Calculated properties

Within PBE+D3(BJ), TiSnTe4 in P2/m (-2% uniaxial strain along [010]) is found to have a longest Ti–neighbour distance in the first coordination sphere of 2.761 angstrom and an average strain perpendicular to the loading direction of 0.528 %.
Within PBE, TaTiRe₂ in P2/m (biaxial ε∥ = -1%, (001) plane) is found to have a longest Ti–neighbour distance in the first coordination sphere of 2.801 angstrom and a lattice strain perpendicular to the (001) planes of 1.073 %.